Computed values

Within PBEsol+D3, the (10-10) surface of wurtzite LiBr (7.2 Å thick film) is found to have an electron affinity χ of 2.14 eV. A sheet of SbSeCl (space group R-3m) (1 layer) was studied in r2SCAN+D3(BJ) (remark: doubtful), where its electron affinity χ equals 5.24 eV. A (110) film of Pb3SnSe4 (about 12 Å thick ({100} on the underlying cubic axes)) was studied in r²SCAN, where its electron affinity χ equals 3.18 eV. Within HSE, the (11-20) surface of ZrLaSbO<sub>6</sub> (space group P312, No. 149) (8.1 Å thick film) is found to have an electron affinity χ of 3.37 eV. A film, in (11-20) orientation, of CuGdO<sub>2</sub> (with a thickness of about 7 Å, orientation given in the ordered crystal's own axes) was studied in GGA-PBEsol, where its electron affinity χ equals 2.19 eV. Within HSE, a film, in (100) orientation, of Cu<sub>2</sub>Ba<sub>2</sub>O<sub>3</sub> (~13 Å thick, indexed on the ordered crystal's axes, outermost Ba replaced by Sr) is found to have an electron affinity χ of 1.71 eV. Within PBEsol+D3(BJ), the (010) surface of K<sub>2</sub>CsBr<sub>3</sub> (space group Immm, No. 71) (13.7 Å thick film) is found to have an electron affinity χ of 1.61 eV. Within HSE, the (11-20) surface of ordered Ba<sub>0.5</sub>Sr<sub>0.5</sub>ZnSn (space group P-3m1, No. 164) (9.2 Å thick film) (remark: doubtful: the cells may differ in a second way, such as a distortion that only some of them made, so their differences needn't come from the stated change) is found to have an electron affinity χ of 3.00 eV. Within MVS, a sheet of TeSe2 (space group C2/m) (2 layers) is found to have an electron affinity χ of 3.84 eV. Within vdW-DF3-opt1, the (110) surface of InGeI<sub>3</sub> (space group Cmcm, No. 63) (8.3 Å thick film) is found to have an electron affinity χ of 3.81 eV. A freestanding sheet of ZnTeMoO<sub>6</sub> (space group P2<sub>1</sub>2<sub>1</sub>2, No. 18) (2L) was studied in rVV10, where its electron affinity χ equals 5.17 eV. Within HISS, a freestanding sheet of GeO (space group Pmn2<sub>1</sub>, No. 31) (2L) is found to have an electron affinity χ of 2.91 eV. Within HISS, a freestanding sheet of ordered Hf<sub>0.6</sub>Ti<sub>0.4</sub>S<sub>0.8</sub>Se<sub>1.2</sub> is found to have an electron affinity χ of 5.17 eV. Within HSE, a film, in (11-20) orientation, of ordered Hg<sub>0.5</sub>Zn<sub>0.5</sub>S (~8 Å thick, indexed on the ordered crystal's axes, outermost S replaced by Se) is found to have an electron affinity χ of 3.96 eV. The (100) surface of Al5P4Sb (space group I-4) (8.8 Å film) was studied in HSE, where its electron affinity χ equals 4.36 eV. Within GGA-PBEsol, a freestanding sheet of ScSbSe<sub>2</sub>Te (remark: doubtful) is found to have an electron affinity χ of 3.92 eV. Within r2SCAN+D4, the (11-20) surface of GaBNP (space group P3m1) (4.8 Å film) is found to have an electron affinity χ of 4.08 eV. Within SG4, a freestanding sheet of Ga<sub>2</sub>S<sub>3</sub> is found to have an electron affinity χ of 4.54 eV. Within DFT-LDA, the (10-10) surface of MgCN<sub>2</sub> (space group R-3m, No. 166) (7.5 Å thick film) is found to have an electron affinity χ of 4.10 eV. Within r²SCAN, the (110) surface of SrGeF<sub>6</sub> (space group Fm-3m, No. 225) (8.9 Å thick film) is found to have an electron affinity χ of 2.57 eV. Within r²SCAN, the (11-20) surface of Mg<sub>5</sub>SrP<sub>4</sub> (space group P-3m1, No. 164) (4.2 Å thick film) is found to have an electron affinity χ of 2.70 eV. Within HSE03, the (110) surface of SnCa<sub>3</sub>Se<sub>4</sub> (space group P4/mmm, No. 123) (5.9 Å thick film) is found to have an electron affinity χ of 2.36 eV. Within AM05, the (010) surface of BaLaCuS3 (space group P21/m) (6.1 Å film) is found to have an electron affinity χ of 2.54 eV. The (001) surface of TiMnF<sub>6</sub> (space group Fm-3m, No. 225) (11.9 Å thick film) was studied in GGA-PBEsol, where its electron affinity χ equals 5.15 eV. Within HISS, the (100) surface of Pb3S2Se (space group Immm) (8.4 Å film) is found to have an electron affinity χ of 3.15 eV. A freestanding sheet of ordered MoS<sub>1.4</sub>Se<sub>0.2</sub>Te<sub>0.4</sub> was studied in HSE (remark: doubtful), where its electron affinity χ equals 3.93 eV. The (100) surface of ordered In<sub>0.2</sub>Ga<sub>0.8</sub>As<sub>0.4</sub>Sb<sub>0.6</sub> (space group I-4m2, No. 119) (8.5 Å thick film) was studied in r²SCAN, where its electron affinity χ equals 4.11 eV. The (010) surface of Cs3NaTe4 (space group Immm) (12.9 Å film) was studied in HSE, where its electron affinity χ equals 2.72 eV. A neutral sulfur vacancy (V<sub>S</sub>) (site 1 of 3) in a sheet of ordered PtS<sub>1.5</sub>Se<sub>0.5</sub> (36-atom host supercell) was studied in r2SCAN+D3(BJ) (remark: doubtful), where its electron affinity χ equals 5.00 eV. Within HSE06+D3(BJ), a freestanding sheet of ordered PtS<sub>0.5</sub>Se<sub>0.75</sub>Te<sub>0.75</sub> (remark: doubtful) is found to have an electron affinity χ of 3.97 eV. The (100) surface of Hg<sub>2</sub>As<sub>3</sub>Br (space group C2/c, No. 15) (8.0 Å thick film) was studied in r²SCAN, where its electron affinity χ equals 3.69 eV. Within HSE, the (100) surface of Al<sub>3</sub>AsSb<sub>2</sub> (space group I-4m2, No. 119) (8.5 Å thick film) is found to have an electron affinity χ of 4.00 eV.